| compound | symmetry | case | theory | remark | result |
|---|---|---|---|---|---|
| CoMnO₄ (1 1 0) | Imma, No. 74 | 4.0 Å thick film | r2SCAN | doubtful | largest atomic spin magnetic moment 2.425 μ_B |
| Cd3Zn2SeTe4 | R3m | - | r2SCAN | - | cell volume per atom 31.2 Å³/atom |
| HfSn2S2TeSe3 | Cm | - | HSE06+D3(BJ) | - | calculated Eg 0.00 eV |
| CuRh₃ | I4/mmm, No. 139 | - | PBEsol | - | lowest zone-center optical phonon frequency (negative if imaginary) 106.4 cm-1 |
| CrLaOSe₂ (0 1 0) | C2/m, No. 12 | 3.9 Å thick film | HSE06 | - | E_vac − E_VBM 5.57 eV |
| Li₉Si₂Ge | Immm, No. 71 | - | optPBE-vdW | - | N(E) within ~0.4 eV of EF 0.345 states/eV per atom; alloy formation enthalpy from the Fm-3m parent compounds Li₃Ge and Li₃Si 0.086 meV atom⁻¹ |
| AlRuSr₂O₆ | Fm-3m, No. 225 | neutral missing Sr atom, 40-atom supercell, referenced to the pure elements | HSE06 | not the ground state; doubtful: it includes the strain energy of another functional's geometry | defect formation energy 9.83 eV |
| CaC2-type barium dioxide (1 0 0) | - | 3.8 Å thick film | r2SCAN | - | E_vac − E_VBM 4.21 eV |
| Ag₂TeI₆ | P-31m, No. 162 | two-dimensional crystal, N = 2 layers | MGGAC | - | electron affinity (EA) 4.36 eV |
| InGeTe₃ | P-31m, No. 162 | - | HSE12 | - | calculated Eg 1.27 eV |
| Ir₃Hf₂Y₂ (10-11) | R-3m, No. 166 | 11.7 Å thick film | HISS | - | calculated Eg 0.00 eV |
| Hf2Se3Te | C2/m | neutral Se vacancy (site 1 of 3), 24-atom cell, from the pure elements | HSE06+D3(BJ) | doubtful: it includes the strain energy of another functional's geometry | defect formation energy 4.66 eV |
| Ti₂LaBa₂O₇ | I4/mmm, No. 139 | neutral C in an interstitial position, 24 atoms per supercell | PBEsol | - | N(E) within ~0.4 eV of EF 0.158 states/eV per atom |
| AuPd₂Ca₃ (1 1 0) | P4/mmm, No. 123 | 9.9 Å thick film | r2SCAN | doubtful | N(E) within ~0.2 eV of EF 0.309 states/eV per atom |
| HfAg₂RbCsSe₄ | P2, No. 3 | Sc incorporated on the Hf sublattice, 1 in every 4 substituted | LDA | doubtful: it includes the strain energy of another functional's geometry | ΔE_sub 0.35 eV |
| NiSrF₄ (0 1 0) | Cmc2₁, No. 36 | 7.2 Å thick film | PBEsol | not the ground state | largest atomic spin magnetic moment 1.667 μ_B |
| Ni₆ScGe₄ | P-6m2, No. 187 | Si incorporated on the Ge sublattice (9-fold site), 1 in every 12 substituted | HSE03 | - | N(E) within ~0.4 eV of EF 0.397 states/eV per atom |
| PbMgKCs | Pm, No. 6 | Ga incorporated on the Pb sublattice, 1 in every 12 substituted | HSE06 | - | ΔE_sub 1.21 eV |
| MnLaSbO₆ | P312, No. 149 | - | vdW-DF-cx | - | largest atomic spin magnetic moment 2.599 μ_B |
| Ag₃Au₂Mg₂ (1 0 0) | C2/m, No. 12 | 13.2 Å thick film | PBEsol | - | calculated Eg 0.00 eV |
| Ga₂AlIn₂P₃S₃ | Pmm2, No. 25 | - | r2SCAN | - | calculated Eg 1.66 eV |
| W₃Ti (0 1 0) | Immm, No. 71 | 8.9 Å thick film | r2SCAN+SOC | - | N(E) within ~0.2 eV of EF 0.934 states/eV per atom |
| SnZrSe₄ | P2₁/m, No. 11 | two-dimensional crystal, N = 2 layers | TASK | - | E_vac − E_VBM 6.31 eV |
| NbSe₄ | C2/c, No. 15 | Bi incorporated on the Nb sublattice, 1 in every 6 substituted | TPSS | - | N(E) within ~0.4 eV of EF 0.260 states/eV per atom |